Simulation summary

Pb2Sn2I7Br, sheet, +4% biaxial strain in its plane by DFT (PBEsol) → total energy per atom referenced to zero strain 10.59 meV per atom, average in-plane stress (tensile positive) 0.664 N/m
TiSiN2O (P21), +1.5% (001) biaxial strain by PET-OMat-S (machine-learned potential) → total energy per atom referenced to zero strain 3.107 meV per atom, average in-plane stress (tensile positive) 2.322 GPa
galena (lead(II) sulfide), +4.5% uniaxial strain parallel to [110] by PW91 → total energy per atom referenced to zero strain 10.17 meV per atom, stress along the uniaxial loading direction (positive for tension) 2.734 GPa
2H-tungsten diselenide, -1.5% (0001) biaxial strain by PET-MAD-S 1.6+D3(BJ) (machine-learned potential) → total energy per atom referenced to zero strain 6.676 meV per atom, average in-plane stress (tensile positive) -3.488 GPa
ordered BiSbSe1.5Te1.5 (R3m), -2% (0001) biaxial strain by PBE+D3(BJ) → total energy per atom referenced to zero strain 6.015 meV per atom, average in-plane stress (tensile positive) -1.645 GPa
In2BrI (Cm), -1% biaxial strain in the (001) plane by DFT-LDA → total energy per atom referenced to zero strain 0.774 meV per atom, average in-plane stress (tensile positive) -0.385 GPa
Al3PAs2 (P3m1), -2% uniaxial strain parallel to [11-20] by GFN1-xTB (tight binding) → total energy per atom referenced to zero strain 2.458 meV per atom, stress along the uniaxial loading direction (positive for tension) -1.861 GPa
Ba2TiSnO6 (P4/mmm), -0.5% (001) biaxial strain by PET-OMat-S (machine-learned potential) → total energy per atom referenced to zero strain 0.614 meV per atom, average in-plane stress (tensile positive) -1.427 GPa
hexagonal diamond Si (P63/mmc), +1.5% biaxial strain in the (0001) plane by DFT (PBEsol) → total energy per atom referenced to zero strain 6.159 meV per atom, average in-plane stress (tensile positive) 3.221 GPa
Ge2Si (Pmn21), -3% uniaxial strain along [001] by MACE-MPA-0 (machine-learned potential) → total energy per atom referenced to zero strain 4.882 meV per atom, stress along the uniaxial loading direction (positive for tension) -2.259 GPa
fluorite-type cobalt disilicide, -1% (001) biaxial strain by MACE-MPA-0 (machine-learned potential) → total energy per atom referenced to zero strain 1.356 meV per atom, average in-plane stress (tensile positive) -1.680 GPa
BaSrCaMgSi2O8 (P3m1), -3% uniaxial strain parallel to [0001] by DFT (PBE) → total energy per atom referenced to zero strain 9.248 meV per atom, stress along the uniaxial loading direction (positive for tension) -7.594 GPa